r²SCAN run on interstitial H near the interface of SiO2 on 4H-SiC(1-100), 0.1 Å into the 4H-SiC from interface 1, bonded to 1 O at charge +1, bonded to 1 O at charge -1 (remark: one site in one model; its depth differs with its charge; the same calculation in HSE06 missed its lab check) finished: defect level (+1/0) above EV of 4H-SiC = 1.49 eV